Q: What does r2SCAN meta-GGA give for F in the Σ = 5 (310) symmetric tilt boundary of fcc Rh, tilt axis [001] (1.09 solute atoms per nm²) (remark: this method missed its lab check)?
A: The segregation energy from its most stable site in bulk Rh (negative if bound) (most stable site) is -1.51 eV.